{"compound": "AlSc2N3", "space_group": "Pnma, orthorhombic", "method": "DFT-r2SCAN", "density [g/cm³]": 3.29, "energy above competing phases [meV/atom]": 398, "cohesive energy [eV/atom]": 5.93}
{"compound": "Sc3LiRb2S6", "space_group": "R3m, rhombohedral", "method": "r2SCAN+rVV10", "density [g/cm³]": 3.10, "energy above competing phases [meV/atom]": 31, "cohesive energy [eV/atom]": 4.85}
{"compound": "YNi2Pd4", "space_group": "Cmmm", "method": "DFT-PBEsol", "density [g/cm³]": 10.23, "energy above competing phases [meV/atom]": 48, "states at Fermi level [per eV per atom]": 0.72}
{"compound": "AlLaSiS5", "space_group": "C2/c, monoclinic", "method": "r2SCAN+rVV10", "density [g/cm³]": 3.49, "cohesive energy [eV/atom]": 4.99}
{"compound": "Fe4VSe5", "space_group": "C2/m", "method": "r2SCAN+rVV10", "density [g/cm³]": 5.36, "energy above competing phases [meV/atom]": 207, "cohesive energy [eV/atom]": 4.13, "states at Fermi level [per eV per atom]": 0.65}
{"compound": "HfLa2O4", "space_group": "Cmce, orthorhombic", "method": "DFT-r2SCAN", "density [g/cm³]": 7.14, "energy above competing phases [meV/atom]": 109, "cohesive energy [eV/atom]": 7.03}
{"compound": "BeP2", "space_group": "I4_1/amd, tetragonal", "experimental value": "BeP2 (phase not stated): density 2.49 g/cm³", "method": "DFT-r2SCAN", "density [g/cm³]": 2.51, "cohesive energy [eV/atom]": 3.86, "states at Fermi level [per eV per atom]": 0.009}
{"compound": "Rh6FeCu5O13", "space_group": "P3m1, trigonal", "method": "r2SCAN+U", "density [g/cm³]": 6.84, "energy above competing phases [meV/atom]": 15}